C2/m CuAl(001) on I-42m Cu2CdGeTe4(001) by r²SCAN+rVV10 with HSE06 band edges (remark: this method failed a lab check: a barrier's change between two metals on one substrate) => barrier height Φ_Bn 0.329 eV, barrier height Φ_Bp 0.197 eV
hafnium dihydride (101) contact on germanium monosulfide (100) by r²SCAN+rVV10 with HSE06 band edges (remark: this method failed a lab check: a barrier's change between two metals on one substrate) => barrier height Φ_Bn 0.148 eV, barrier height Φ_Bp 1.54 eV
silver (111) contact on copper aluminum diselenide (103) by r²SCAN+rVV10 with HSE06 band edges (remark: this method failed a lab check: a barrier's change between two metals on one substrate) => barrier height Φ_Bn 1.32 eV, barrier height Φ_Bp 0.989 eV
aluminum (110) contact on lutetium titanate (110) by r²SCAN+rVV10 with HSE06 band edges (remark: this method failed a lab check: a barrier's change between two metals on one substrate) => barrier height Φ_Bn 0.496 eV, barrier height Φ_Bp 3.78 eV
P6/mmm NbB2(0001) on Pm-3m PbTiO3(100) by r²SCAN+rVV10 with HSE06 band edges (remark: this method failed a lab check: a barrier's change between two metals on one substrate) => barrier height Φ_Bn 0.126 eV, barrier height Φ_Bp 2.58 eV
monolayer PdSe2 on TaN(110) by r²SCAN+rVV10 with HSE06 band edges (remark: the sheet didn't stay whole; this method failed a lab check: a barrier's change between two contacts, against spectra) => barrier height Φ_Bn 1.41 eV, barrier height Φ_Bp 0.834 eV
molybdenum phosphide (10-10) contact on strontium metavanadate (100) by r²SCAN+rVV10 with HSE06 band edges (remark: this method failed a lab check: a barrier's change between two metals on one substrate) => barrier height Φ_Bn 0.518 eV, barrier height Φ_Bp 3.69 eV
Fm-3m Cu(100) on Fm-3m LaN(100) by r²SCAN+rVV10 with HSE06 band edges (remark: this method failed a lab check: a barrier's change between two metals on one substrate) => barrier height Φ_Bn -0.285 eV, barrier height Φ_Bp 0.927 eV
zirconium carbide (100) contact to molybdenum ditelluride monolayer by r²SCAN+rVV10 with HSE06 band edges (remark: this method failed a lab check: a barrier's change between two contacts, against spectra) => barrier height Φ_Bn 0.347 eV, barrier height Φ_Bp 1.03 eV
molybdenum (110) bonded to tantalum pentoxide (111) by r²SCAN+rVV10 with HSE06 band edges => barrier height Φ_Bn 0.891 eV
trichromium silicide/silicon (110) by r²SCAN with HSE06 band edges => barrier height Φ_Bn 0.372 eV, barrier height Φ_Bp 0.747 eV
titanium nitride (001) bonded to Hf-terminated strontium hafnate (101) by r²SCAN+rVV10 with HSE06 band edges => barrier height Φ_Bn 1.65 eV
lead (111) contact to tin diselenide monolayer by r²SCAN+rVV10 with HSE06 band edges (remark: this method failed a lab check: a barrier's change between two contacts, against spectra) => barrier height Φ_Bn 0.0428 eV, barrier height Φ_Bp 1.39 eV
P63/mmc C(0001) on F-43m BeSe(111)A, fit 2 by r²SCAN+rVV10 with HSE06 band edges (remark: this method failed a lab check: a barrier's change between two metals on one substrate) => barrier height Φ_Bn 2.17 eV, barrier height Φ_Bp 1.16 eV
copper (100) contact on Ga2AsP (100) [zincblende (110)], coincidence cell 2 by r²SCAN+rVV10 with HSE06 band edges (remark: this method failed a lab check: a barrier's change between two metals on one substrate) => barrier height Φ_Bn 1.06 eV, barrier height Φ_Bp 0.697 eV
C2/m Hf2Te(001) on C2/c SrGa4O7(110) by r²SCAN+rVV10 with HSE06 band edges (remark: this method failed a lab check: a barrier's change between two metals on one substrate) => barrier height Φ_Bn 0.452 eV, barrier height Φ_Bp 3.92 eV